We ran r2SCAN on the Σ7 (111) twist grain boundary in fcc Rh (remark: this method missed its lab check) and found that its grain-boundary energy γGB is 0.679 J/m² and its area-normalized excess volume is 0.10 Å.
We ran r2SCAN on the Σ41 (338)[1-10] symmetric tilt grain boundary in bcc Mo (remark: this method missed its lab check) and found that its grain-boundary energy γGB is 1.901 J/m² and its area-normalized excess volume is 0.26 Å.
When the (31-44) twin interface in Ru (hcp) is calculated with RPBE (remark: the same calculation in r2SCAN missed its lab check), the grain-boundary energy, γGB is 1.923 J/m².
We ran PBEsol on the Σ17 [1-10](334) symmetric tilt grain boundary in CsCl-type NiAl (remark: not checked against measurements) and found that its grain-boundary energy, γGB is 1.020 J/m².
We ran PBEsol on the Σ51 (772)[1-10] symmetric tilt grain boundary in bcc Ta (remark: the same calculation in r2SCAN missed its lab check; may depend on the cell's size) and found that its grain-boundary energy, γGB is 1.341 J/m².
When the Σ73 (981)[-111] symmetric tilt grain boundary in fcc Cu is calculated with RPBE (remark: the same calculation in r2SCAN missed its lab check; a lower structure may exist; may depend on the cell's size), the grain-boundary energy, γGB is 0.496 J/m².
When the Σ75 (7-51)[11-2] symmetric tilt grain boundary in diamond-cubic Ge is calculated with PBEsol (remark: not checked against measurements), the grain-boundary energy, γGB is 0.357 J/m².
When the Σ9 (221)[1-10] symmetric tilt grain boundary in CsCl-type IrAl is calculated with PBEsol (remark: not checked against measurements), the grain-boundary energy, γGB is 1.464 J/m².
We ran r2SCAN on the Σ59 (553)[1-10] symmetric tilt grain boundary in fcc Ag (remark: this method missed its lab check) and found that its grain-boundary energy γGB is 0.473 J/m² and its area-normalized excess volume is 0.32 Å.
We ran r2SCAN on a twin boundary parallel to (-203) in β-phase Ga₂O₃ (remark: not checked against measurements; may depend on the cell's size) and found that its grain-boundary energy, γGB is 1.000 J/m² and its BFV (boundary free volume per unit area) is 0.19 Å.
We ran r2SCAN on the Σ59 (7-13)[11-2] symmetric tilt grain boundary in rock-salt TiN (remark: not checked against measurements) and found that its grain-boundary energy γGB is 2.376 J/m² and its area-normalized excess volume is 0.65 Å.
When the Σ3 (110)/(114)[1-10] asymmetric tilt grain boundary in fluorite NiSi2 is calculated with PBEsol (remark: not checked against measurements), the grain-boundary energy, γGB is 0.841 J/m².
When the Σ13(431)[-111] STGB in bcc Fe is calculated with RPBE (remark: the same calculation in r2SCAN missed its lab check; the boundary has opposed moments), the grain-boundary energy, γGB is 1.410 J/m².
We ran PBEsol on the Σ57 (445)[1-10] symmetric tilt grain boundary in CsCl-type RhAl (remark: not checked against measurements; a lower structure may exist) and found that its grain-boundary energy, γGB is 1.698 J/m².
We ran PBEsol on the (012) twin boundary in MnP-type NiSi (remark: not checked against measurements) and found that its grain-boundary energy, γGB is 0.937 J/m².
We ran RPBE on the 78.6° [110] (0 0 1)/(-7 7 2) asymmetric tilt grain boundary in CsCl-type RuAl (remark: not checked against measurements) and found that its grain-boundary energy γGB is 1.51 J/m².
When the Σ7 (111) twist grain boundary in fcc Au is calculated with RPBE (remark: the same calculation in r2SCAN missed its lab check; sensitive to the k-points), the grain-boundary energy, γGB is 0.137 J/m².
We ran r2SCAN on the Σ21 (4-21)[11-2] symmetric tilt grain boundary in rock-salt HfN (remark: not checked against measurements) and found that its grain-boundary energy γGB is 1.758 J/m² and its area-normalized excess volume is 0.65 Å.
When the (3 3 10)[1-10] symmetric tilt grain boundary in C11b MoSi2 is calculated with RPBE (remark: not checked against measurements), the grain-boundary energy, γGB is 1.973 J/m².
We ran RPBE on the 22-degree asymmetric grain boundary joining (-1 0 -5) and (1 0 2) planes in TiSi₂ with the C54 structure (with c the longest axis and a the shortest) (remark: not checked against measurements) and found that its grain-boundary energy γGB is 1.36 J/m².
We ran r2SCAN on the Σ11 (332)[1-10] symmetric tilt grain boundary in fcc Ir (remark: this method missed its lab check) and found that its grain-boundary energy γGB is 1.451 J/m² and its area-normalized excess volume is 0.28 Å.
We ran r2SCAN on the Σ13 (320)[001] symmetric tilt grain boundary in rock-salt TaC (remark: not checked against measurements) and found that its grain-boundary energy γGB is 2.138 J/m² and its area-normalized excess volume is 0.53 Å.
We ran RPBE on the Σ5 (430)/(100)[001] asymmetric tilt grain boundary in fluorite CoSi2 (remark: not checked against measurements; may include another fault beside the boundary; a lower structure may exist) and found that its grain-boundary energy, γGB is 0.848 J/m².
We ran RPBE on Σ3 (55-7)/(-1-13)[1-10] asymmetric tilt grain boundary in fcc Al (remark: the same calculation in r2SCAN missed its lab check; a lower structure may exist) and found that its grain-boundary energy, γGB is 0.375 J/m².